Calculated properties

## In₂Si₂P₃Br₃, 2D sheet
HSE06 results
remark: doubtful
electron affinity: 3.8 eV

## Cs₂AuCuSe₂ (cesium gold copper selenide) (C2/m), (010) face, 10.8 Å film
PBEsol results
ionization potential: 2.1 eV

## Pt2SSe3 (P21/m), sheet, 2 layers
rMS-RPBEl results
electron affinity: 4.4 eV

## intermetallic Ce₂Ni₂Sn (Immm), (010) face, 11.5 Å film
PBEsol results
work function: 4.0 eV

## NiGe (P6/mmm), (10-10) surface, 14.3 Å film
PBEsol results
surface energy: 1.5 J/m2

## intermetallic PtNi₂Cu₃Al₆ (P4mm), neutral Al vacancy defect (v_Al) (site 1 of 6), 48-atom cell
HSE06 results
density of states within about 0.4 eV of the Fermi level: 0.232 states/eV per atom

## CaGa₄O₇ (calcium gallium oxide) (C2/c), W-on-Ca substitution (W_Ca), 1 in 4
LDA results
remark: doubtful: the moment doesn't fit the electron count, so bands are partly filled on this k-mesh
theoretical widest gap near the Fermi level: 2.317 eV
theoretical gap between filled and empty levels: 0.000 eV

## Mg4NiAu2 (R-3m), (10-10) surface, 5.2 Å film
PET-OMat-S (machine-learned potential) results
surface energy: 1.0 J/m2

## ZrHf₃Se₇Te (P3m1)
HSE06+D3(BJ) results
density of states within about 0.4 eV of the Fermi level: 0.120 states/eV per atom

## CaMgP (calcium magnesium phosphide) (I4/mmm), (100) face, 8.2 Å film
TASK results
electron affinity: 2.5 eV

## Sc₈C₅ (scandium carbide) (C2/m)
PBEsol results
density of states within about 0.4 eV of the Fermi level: 0.642 states/eV per atom

## CaPt₃P (calcium platinum phosphide) (I4mm)
OFR2 results
density of states within about 0.2 eV of the Fermi level: 0.597 states/eV per atom

## SnGe₂ (tin germanide) (Imma), (110) face, 9.9 Å film, hydrogen-capped
vdW-DF3-opt2 results
ionization potential: 4.8 eV

## Ba₃In₄Ge₂ (barium indium germanide) (C2/m), (010) face, 9.5 Å film
HSE06 results
density of states within about 0.2 eV of the Fermi level: 0.440 states/eV per atom

## BaScAuTe₃ (barium scandium gold telluride) (P2₁/m), (110) face, 11.5 Å film
PET-OMAD-S (machine-learned potential) results
surface energy: 0.4 J/m2

## In3SbS6 (P21/m)
r2SCAN results
shortest distance between two atoms: 2.478 Å